DFT results

non-crystalline InGaZnO₄ formed by cooling at 3 kelvin per picosecond, O atom (bonded to 3 In and 1 Ga; 3.88 Å from the defect) at interstitial H (charge +1; as a hydroxyl; nearest metals Ga at 2.5 Å, Ga at 2.6 Å, In at 2.6 Å, In at 2.7 Å and In at 2.7 Å) by DFT (r2SCAN) (remark: not checked against measurements; a learned potential made the glass; without the cell's charged background, about 0.2 eV higher per unit of positive charge; with the core hole its sign may differ) => initial-state O 1s core-level binding energy shift relative to the O average in the defect-free film 0.28 eV, initial-state chemical shift of the O 1s XPS binding energy from the same atom's defect-free value 0.07 eV